Rb2Fe3Ge5O14 (space group P-1) by r2SCAN meta-GGA -> total magnetic moment per atom 0.2 μB per atom